{"formula": "La₂Zn₃Al₆", "sg": "P6̄2m", "xc": "HSE06", "density of states within about 0.4 eV of the Fermi level [states/eV per atom]": 0.244}
{"formula": "Ba₂Au₃SnSb₄", "sg": "C222", "case": "Ca-for-Ba substitution, 1 in every 6 substituted", "xc": "SOGGA11", "density of states within about 0.4 eV of the Fermi level [states/eV per atom]": 0.324}